HISS predicts that O vacancy with 2 added H atoms near the monoclinic HfO₂(001)/amorphous SiO₂ interface (0.2 Å inside the m-HfO₂ layer, measured from interface 1) (remark: one site in one model; a metastable level in HSE06; the same calculation in HSE06 missed its lab check) has a (0/-1) charge transition level above the VBM of monoclinic HfO₂ of 6.05 eV and a (-1/-2) charge transition level above the VBM of monoclinic HfO₂ of 5.62 eV.